DFT results

Within PET-MAD-S 1.6+D3(BJ) (machine-learned potential), In2TeS4 (space group C2/m, No. 12) is found to have a V/N of 25.7 A^3/atom.

Ag substituting for Pd in FePtPdCu (space group I-4m2) (1 in 8) was studied in PBEsol, where its substitutional energy equals 0.81 eV.

A Ge_N center (5-fold site) in Rb2N3I (space group P4/mbm, No. 127) (1 of 12 replaced) was studied in HSE06, where its substitutional energy equals 2.48 eV.

A Se_Te center (next to 1 Cd and 3 Zn) in Cd2Zn2S3Te (space group P3m1, No. 156) (1 of 6 replaced) was studied in r²SCAN+D4, where its substitutional energy equals -0.75 eV.

Mg6MnGa2 (space group P-62m, No. 189) was studied in HSE06 (remark: not the ground state), where its average DOS within approximately ±0.2 eV of the Fermi level equals 0.427 states/eV per atom, its spin polarization near the Fermi level equals -8.10 % and its largest atomic spin magnetic moment equals 4.426 μB.

Within PET-MAD-S 1.6 (machine-learned potential), BaSrAl4Ge4 (space group Cmmm, No. 65) (remark: doubtful: it relaxed to a cell whose proportions differ from the given one's by over 8%) is found to have a formation enthalpy of -0.46 eV/atom.

The (11-20) surface of AuAg3In (space group R3m) (7.4 Å film) was studied in HSE06, where its average DOS within approximately ±0.2 eV of the Fermi level equals 0.208 states/eV per atom.

A Sc_Mg center in MgMoN2 (space group P63/mmc, No. 194) (25% Sc doping) was studied in r2SCAN, where its lattice constant a equals 2.931 Å and its change in cell volume per atom equals 2.131 %.

Within rev-vdW-DF2, a Pd_Ag center in hcp Ag (1 of 36 replaced) (remark: doubtful: it includes the strain energy of another functional's geometry) is found to have a substitutional energy of -0.06 eV.

A nanosheet of VSn2Se6 (space group R-3, No. 148) (2L) was studied in r²SCAN+D3(BJ), where its average nearest-neighbor distance ⟨d_NN⟩ equals 2.533 Å, its vertical height h between the lowest and highest atoms equals 8.954 Å and its avg. interlayer spacing equals 5.951 Å.

An Er_W center in tetragonal WO3 (space group P4/ncc, No. 130) (25% Er doping) was studied in PBEsol, where its lattice constant a equals 5.395 Å, its length of lattice vector c equals 8.039 Å, its mean distance between the dopant and its 5 nearest neighbours equals 2.102 Å and its change in cell volume per atom equals 7.873 %.

The (10-10) surface of Zr2MoB6 (space group P6/mmm, No. 191) (film thickness 9.3 Å) was studied in SG4, where its work function equals 4.03 eV.

Within MACE-MPA-0 (machine-learned potential), Na3LiPtO4 (space group Cm, No. 8) is found to have a V/N of 13.5 A^3/atom.

HfPtS3Se (space group Pm, No. 6) was studied in MS-PBEl, where its theoretical energy band gap equals 1.08 eV.

A nanosheet of SnTiNb2S8 was studied in r2SCAN, where its work function equals 5.89 eV.

The (110) surface of AuAgIn (space group I4mm) (10.1 Å film) was studied in r²SCAN+SOC (remark: doubtful: it includes the strain energy of another functional's geometry), where its γ_surf equals 0.50 J/m^2.